Calculated properties

Calculations on a N interstitial defect (N<sub>i</sub>) in quartz (silica) in P3<sub>2</sub>21 (M<sub>tot</sub> = 0 μ_B at q = -1, M<sub>tot</sub> = 1 μ_B at q = -2, metastable state at q = -1) with HISS (remark: a lower electronic state was found; one charge is never the lowest (negative U); one vibration describes it poorly; such values missed their lab check) yield an electron–phonon coupling strength (Huang–Rhys factor) in charge state -1, from the geometry of charge state -2 of 120, an effective phonon frequency ħΩ for charge state -1 in the -1/-2 configuration coordinate diagram of 26 meV, an effective phonon frequency ħΩ for charge state -2 in the -1/-2 configuration coordinate diagram of 38 meV and an emission linewidth at 0 K for hole capture by the -2 charge state of 0.72 eV.
With DFT-r2SCAN, we obtain for a N–H defect pair (N<sub>i</sub>–H<sub>i</sub>) in monoclinic hafnia in P2<sub>1</sub>/c (M<sub>tot</sub> = 0 μ_B at q = +2, M<sub>tot</sub> = 1 μ_B at q = +1, metastable state at q = +1) (remark: a lower electronic state was found; one charge is never the lowest (negative U); one vibration describes it poorly; from an extrapolated curve; such values missed their lab check) an electron–phonon coupling strength (Huang–Rhys factor) in charge state +1, from the geometry of charge state +2 of 61.